Computed values

Formula  Space group  System  Theory  Remark  Surface energy [J/m2]
CaMgIn  P4/nmm  (001) slab, 16.4 Å thin film  PET-OMAD-S (machine-learned potential)  -  0.38
Ca2Ti2SnO8  C2/m  (110) surface, 5.3 Å film  SevenNet-0 (machine-learned potential)  -  0.70
HfSe  I41md  (100) slab, 7.0 Å thin film  r2SCAN+rVV10  -  1.63
CaSb  P63/mmc  (10-10) slab, 12.3 Å thin film  r2SCAN+SOC  doubtful: the k-mesh, or the interpolation on it, may be too coarse  0.48
beta-NaFeO2-type cadmium germanium nitride  -  (010) slab, 13.7 Å thin film  HSEsol+SOC  doubtful: it includes the strain energy of another functional's geometry  1.70
Sc6Si2C  Fm-3m  (111) surface, 20.0 Å film  PET-MAD-S 1.6 (machine-learned potential)  -  1.32
IrRhNi2Al4  P4/mmm  (110) surface, 10.4 Å film  N12  doubtful: it includes the strain energy of another functional's geometry  2.00
W2Pt4Ni3  C2/m  (100) surface, 8.1 Å film  WC  doubtful: it includes the strain energy of another functional's geometry  3.42
BiInSe3  Pnma  (010) slab, 8.2 Å thin film  hybrid DFT (HSE06)  -  0.23
Pt2NiCuAl6  Cm  (010) slab, 8.3 Å thin film  GAM  doubtful: it includes the strain energy of another functional's geometry  1.58
Rb2LiCrI6  P-3m1  (10-10) slab, 13.6 Å thin film  r2SCAN+rVV10  doubtful: it includes the strain energy of another functional's geometry  0.14
Cs2AuBr7  I4/mmm  (100) slab, 11.9 Å thin film  DFT (r2SCAN)  -  0.10
AlNbC2  R-3m  (10-10) slab, 9.0 Å thin film  PET-OMAD-S (machine-learned potential)  -  3.24
MgCo4Ge6  I-42m  (001) surface, 12.9 Å film  DFT (r2SCAN)  -  1.44
Rb2ZrBr6  Fm-3m  (111) slab, 18.4 Å thin film  r2SCAN+rVV10  -  0.15
Ir2Co  I4/mmm  (001) slab, 10.9 Å thin film  DFT (r2SCAN)  -  2.87
ZrCuGa  P-6m2  (11-20) surface, 10.4 Å film  r2SCAN+D3(BJ)-ATM  doubtful: it includes the strain energy of another functional's geometry  2.26
KYO2  P63/mmc  (11-20) surface, 8.6 Å film  DFT (r2SCAN)  -  1.19
Mg5Sn2  Ibam  (010) slab, 14.1 Å thin film  r2SCAN+rVV10  doubtful: it includes the strain energy of another functional's geometry  0.75
RbZnP  P-6m2  (11-20) slab, 6.1 Å thin film  MACE-MPA-0 (machine-learned potential)  -  0.43
MgLaPd2Ge2  P-3m1  (10-10) slab, 15.0 Å thin film  DFT-PBEsol  -  1.55
UHg2  P6/mmm  (10-10) slab, 8.8 Å thin film  MS-B86bl  doubtful: it includes the strain energy of another functional's geometry  0.95
Zr2CoSi2  C2/m  (001) slab, 8.2 Å thin film  hybrid DFT (HSE06)  doubtful: it includes the strain energy of another functional's geometry  2.07
Zr2Rh2In  P4/mbm  (100) slab, 3.7 Å thin film  PET-OMat-S (machine-learned potential)  -  1.62